Calculated properties

When the (010) Na2LaLuS4 surface [C2/m] (10.1-Å-thick slab) is calculated with DFT-HSE06, the calculated bandgap energy is 3.0 eV.

We ran r²SCAN+D3(BJ) on TiSn2S6 [C2/m] and found that its heat of formation is -0.9 eV atom⁻¹.

When the (11-20) IrRh2 surface [P-3m1] (6.8-Å-thick slab) is calculated with DFT-PBE, the specific surface energy is 2.5 J/m2.

We ran PET-OMAD-S (machine-learned potential) on PtPdGe2 [Pmc2_1] and found that its K0 is 145 GPa.

When ErPt5 [Cmmm] is calculated with DFT-PBEsol, the cell volume per atom is 18 Å³/atom.

We ran DFT-PBE on Si substituting for B in B2Te5 [I4/m] (1 in 8) and found that its lattice parameter a is 7.999 angstrom, its lattice parameter c is 6.231 angstrom, its avg. dopant–NN distance (4 neighbors) is 2.562 angstrom and its change in average atomic volume is 1.375 %.

We ran DFT-PBE on the (001) Pd4Se surface [P-42_1c] (11.3-Å-thick slab) and found that its WF is 4.6 eV.

We ran DFT-PBE on the (10-11) surface of alpha-Zr [P63/mmc] (4.9 Å film) (remark: doubtful: the cells may differ in a second way, such as a distortion that only some of them made, so their differences needn't come from the stated change) and found that its electronic density of states near the Fermi level (within about 0.2 eV) is 1.339 states/eV per atom.

We ran DFT-PBEsol on a neutral K vacancy in KNi2Se2 [I4/mmm] (25-atom cell) and found that its average outward movement of the atoms coordinating the defect site is -0.015 angstrom and its largest atomic shift in the host crystal is 0.097 angstrom.

When MgZnTe2 [P3m1] is calculated with DFT-PBEsol, the calculated bandgap energy is 1.1 eV.

We ran DFT (LDA) on Sn substituting for Al in ScAlO3 [R3c] (1 in 8) and found that its M_tot per cell is 0.987 μ_B and its max. atomic spin moment ms is 0.113 μ_B.

When the (11-20) TaNbC2 surface [R-3m] (9.4-Å-thick slab) is calculated with DFT-PBEsol, the WF is 4.0 eV.

When PtPd2NiSi4 [P4mm] ((001) biaxial strain, ε∥ = -2.4%) is calculated with DFT-PBE, the electronic density of states near the Fermi level (within about 0.4 eV) is 0.272 states/eV per atom.

When TaSnSe4 [P2/m] is calculated with PET-OMAD-S (machine-learned potential) (remark: doubtful: it includes the strain energy of another functional's geometry), the heat of formation is -0.6 eV atom⁻¹.

We ran DFT-PBE on GaAl4As5 [Imm2] and found that its cell volume per atom is 24 Å³/atom.

We ran PBE+D3(BJ) on a free-standing 2D crystal of TaS2 [R-3m] (2-layer stack) and found that its average nearest-neighbor distance ⟨dNN⟩ is 2.469 angstrom, its distance between the outermost atomic planes is 9.063 angstrom and its mean spacing of neighbouring layers is 5.969 angstrom.